{"compound": "initially bare Ge(100), with buckled dimers (p(2×2)), then modified (added HF: 3.1 per nm²)", "system": "recoil ejection of H from the surface, kick along the outward normal to the H atom, which has 1 H-Ge bond to the surface and lies 0.12 Å below the highest atom, 1.28 nm² cell at 0 K, one trajectory after a recoil of 3.308 eV", "method": "r²SCAN molecular dynamics", "potential energy gained by the system at time 2.27 fs [eV]": 1.06, "potential energy gained by the system at time 5.34 fs [eV]": 2.32, "potential energy gained by the system at time 9.99 fs [eV]": 2.84, "potential energy gained by the system at time 16.6 fs [eV]": 3.04}
{"compound": "Si(100)-2×1 fully covered by Cl-Si-Si-Cl dimers", "system": "one impact of a neutral 50 eV Ar atom, incident at 55° from the normal, on a line that passes 0.91 Å from Cl 1.9 Å above the top and 1.65 Å from Si 1.2 Å below the top, slab at 0 K, depths below the host's highest atom, negative above it", "method": "r²SCAN molecular dynamics", "remark": "one trajectory, not a mean", "potential energy gained by the system at time 25.9 fs [eV]": 0.95, "potential energy gained by the system at time 30.2 fs [eV]": 5.26, "potential energy gained by the system at time 37 fs [eV]": 17.17, "potential energy gained by the system at time 70.9 fs [eV]": 13.69, "potential energy gained by the system at time 131.6 fs [eV]": 19.87, "potential energy gained by the system at time 210.2 fs [eV]": 19.57}
{"compound": "hydroxylated monoclinic HfO2(-111), with 2.3 terminal OH, 2.3 bridging OH and 2.3 H2O per nm²", "system": "one impact of a neutral 50 eV Ar atom, projectile launched perpendicular to the surface, aimed to miss hydrogen at height 0.2 Å by 1.16 Å and oxygen at depth 0.3 Å by 1.18 Å, 0 K substrate, negative depths lie above the highest host atom", "method": "r²SCAN molecular dynamics", "remark": "the total energy wasn't well conserved; one trajectory, not a mean", "potential energy gained by the system at time 0.8 fs [eV]": -0.02, "potential energy gained by the system at time 5 fs [eV]": 0.08, "potential energy gained by the system at time 9.2 fs [eV]": 1.09, "potential energy gained by the system at time 13.4 fs [eV]": 4.92, "potential energy gained by the system at time 17.8 fs [eV]": 8.17, "potential energy gained by the system at time 22.7 fs [eV]": 5.73}
{"compound": "one-layer-thick 2D WS2", "system": "one impact of a neutral 25 eV H atom, incidence angle 0°, b = 0.49 Å from the topmost S and b = 1.42 Å from W 1.6 Å below the top, T_slab = 0 K, depth below the uppermost host atom, negative above", "method": "r²SCAN molecular dynamics", "remark": "the pseudopotentials make the closest collision's repulsion too low; one trajectory, not a mean", "potential energy gained by the system at time 6.1 fs [eV]": 0.97, "potential energy gained by the system at time 7.4 fs [eV]": 23.14, "potential energy gained by the system at time 12.5 fs [eV]": 2.11, "potential energy gained by the system at time 19.3 fs [eV]": 3.68, "potential energy gained by the system at time 26.6 fs [eV]": 6.29, "potential energy gained by the system at time 32.6 fs [eV]": 7.44}
{"compound": "initially bare TiN(100), after adding 8.4 O per nm²", "system": "one impact of a neutral 25 eV Ar atom, incident along the normal, aimed at a point 0.1 Å from the highest Ti atom, on a line that passes 0.10 Å from Ti at the top and 1.90 Å from O 0.2 Å above the top, slab at 0 K, depths below the host's highest atom, negative above it", "method": "r²SCAN molecular dynamics", "remark": "one trajectory, not a mean", "potential energy gained by the system at time 1.2 fs [eV]": -0.02, "potential energy gained by the system at time 7.1 fs [eV]": -0.04, "potential energy gained by the system at time 13 fs [eV]": -0.06, "potential energy gained by the system at time 18.9 fs [eV]": 0.55, "potential energy gained by the system at time 24.9 fs [eV]": 7.34, "potential energy gained by the system at time 28.7 fs [eV]": 15.39}
{"compound": "bare α-Al2O3 (0001) slab", "system": "one impact of a neutral 50 eV Ar atom, incident along the normal, aimed at a point 0.1 Å from the highest Al atom, on a line that passes 0.10 Å from Al at the top and 1.61 Å from O 0.1 Å below the top, slab at 0 K, depths below the host's highest atom, negative above it", "method": "r²SCAN molecular dynamics", "remark": "one trajectory, not a mean", "potential energy gained by the system at time 0.8 fs [eV]": -0.03, "potential energy gained by the system at time 5 fs [eV]": -0.07, "potential energy gained by the system at time 9.2 fs [eV]": -0.05, "potential energy gained by the system at time 13.4 fs [eV]": 1.51, "potential energy gained by the system at time 18.5 fs [eV]": 22.11, "potential energy gained by the system at time 19.4 fs [eV]": 23.79}
{"compound": "F-modified Al(111) (3.6 F nm⁻² added to the bare surface)", "system": "recoil ejection of AlF from the surface, single-trajectory result for a 5.645 eV outward normal recoil of the whole AlF group, 3 Al-Al and 2 Al-F bonds to the surface, Al 1.57 Å below the highest atom, 0.83 nm² cell at 0 K", "method": "r²SCAN molecular dynamics", "potential energy gained by the system at time 223.54 fs [eV]": 4.27}
{"compound": "rearranged form of amorphous InGaZnO4 with OH, then modified (added HF: 0.9 per nm²)", "system": "recoil ejection of GaF from the surface, kick along the outward normal to the group GaF as a whole, which has 4 Ga-O bonds to the surface and whose Ga lies 1.70 Å below the highest atom, 1.16 nm² cell at 0 K, one trajectory after a recoil of 13.96 eV", "method": "r²SCAN molecular dynamics", "remark": "a learned potential made the glass", "potential energy gained by the system at time 10.3 fs [eV]": 1.13, "potential energy gained by the system at time 19.3 fs [eV]": 2.38, "potential energy gained by the system at time 31.3 fs [eV]": 3.90, "potential energy gained by the system at time 43.3 fs [eV]": 5.09, "potential energy gained by the system at time 58.3 fs [eV]": 6.41, "potential energy gained by the system at time 76.3 fs [eV]": 6.93}
{"compound": "Si0.5Ge0.5(100) (2×1), H-capped on every dimer atom, with 0.8 nm⁻² of the H exchanged for Cl", "system": "recoil ejection of SiCl from the surface, SiCl with 3 Si-Ge bonds to the surface given 8.045 eV of translational energy straight out along the normal, its Si starting 1.94 Å under the highest atom, single run in a 1.22 nm² cell at 0 K", "method": "r²SCAN molecular dynamics", "potential energy gained by the system at time 10.32 fs [eV]": 0.87, "potential energy gained by the system at time 23.74 fs [eV]": 2.80, "potential energy gained by the system at time 36.56 fs [eV]": 4.22, "potential energy gained by the system at time 54.16 fs [eV]": 5.16, "potential energy gained by the system at time 73.96 fs [eV]": 5.51, "potential energy gained by the system at time 98.16 fs [eV]": 5.78}
{"compound": "Cu(111) without adsorbates", "system": "one impact of a neutral 50 eV Ar atom, incidence angle 55° from the surface normal, impact parameters 1.26 and 0.38 Å to two top-layer Cu atoms, slab at 0 K, depth measured from the topmost host atom, positive inward", "method": "r²SCAN molecular dynamics", "remark": "one trajectory, not a mean", "potential energy gained by the system at time 0.8 fs [eV]": -0.03, "potential energy gained by the system at time 5 fs [eV]": -0.03, "potential energy gained by the system at time 9.2 fs [eV]": 0.01, "potential energy gained by the system at time 13.4 fs [eV]": 0.13, "potential energy gained by the system at time 17.6 fs [eV]": 0.47, "potential energy gained by the system at time 21.8 fs [eV]": 1.35}
{"compound": "bare Mo(110)", "system": "one impact of a neutral 25 eV Cl atom, incident along the normal, aimed at a point 0.1 Å from the highest Mo atom, on a line that passes 0.10 Å from Mo at the top and 1.47 Å from Mo 2.1 Å below the top, slab at 0 K, depths below the host's highest atom, negative above it", "method": "r²SCAN molecular dynamics", "remark": "one trajectory, not a mean", "potential energy gained by the system at time 38.1 fs [eV]": 4.04, "potential energy gained by the system at time 79.6 fs [eV]": 13.02, "potential energy gained by the system at time 376.3 fs [eV]": 8.52}